Calculated properties

[r²SCAN] 3C-SiC (F-43m), interstitial N, 3C polytype, charge 0, C2v symmetry: length of the defect's N-C bond = 1.388 Å, net μ_spin = 1 μB
[r²SCAN+rVV10] hydroxylated α-Al₂O₃(0001) termination with 15.3 μ-OH/nm², N atom (in a molecule with no bond to the surface; bonded to 2 C and Si; one of 2 alike) of intact adsorbed SiH2(NEt2)2, surface coverage 0.73 nm⁻²: interatomic distance between bonded N and C atoms = 1.46 Å, interatomic distance between bonded N and Si atoms = 1.72 Å, height z (z = 0 at the top heavy atom of the adsorbate-free surface) = 4.2 Å
[r²SCAN+rVV10] bare Pd(111), N atom (bonded to 2 C and Si, and to Pd of the surface; one of 2 alike) of intact adsorbed SiMe2(NMe2)2, coverage 0.95 per nm²: interatomic distance between bonded N and C atoms = 1.48 Å, interatomic distance between bonded N and Si atoms = 1.79 Å, N–Pd bond length to the surface = 2.28 Å, height z (z = 0 at the top heavy atom of the adsorbate-free surface) = 2.4 Å